First-principles data

formula & space group & system & theory & remark & result & observed \\
\hline
MgGe2 & R-3m & - & LDA & - & volume 20.1 Å³/atom & - \\
Na$_{4}$Au$_{2}$PBi & Amm2 & - & evGW0@r2SCAN & - & theoretical minimum vertical band gap 0.647 eV & - \\
CrO & P42/mmc & - & WC & not the ground state; without LO-TO splitting & maximum zone-center phonon frequency (no LO-TO splitting) 638 cm^-1 & - \\
Cu$_{2}$CdI$_{4}$ & P$\bar{4}$2m & - & PBEsol & - & lowest optical-branch frequency at the BZ center (negative for an imaginary mode) 42.48 cm^-1 & - \\
Cu2GaAl3 & P-4m2 & - & MACE-MPA-0 (machine-learned potential) & - & C$_{44}$ 48.91 GPa; Hill-averaged Poisson ratio 0.296; polycrystalline longitudinal sound velocity 5.649 km s⁻¹; v$_{t}$ (polycrystal) 3.040 km s⁻¹; Debye temperature Θ$_{D}$ from the average sound velocity 399.1 K & - \\
zinc-blende MgSe & F-43m & +1.5% biaxial strain in the (001) plane & HSE06 & - & theoretical minimum vertical band gap 3.513 eV & unstrained MgSe (zinc blende, F-43m): band gap 4.05 eV (300 K) \\
Ti$_{2}$RuCu & Fm$\bar{3}$m & - & PBEsol & - & bulk modulus B$_{0}$ 187 GPa & - \\
Co$_{2}$PtNiAl$_{2}$ & P4mm & - & AM05 & - & magnetization M 0.26 μB/atom & - \\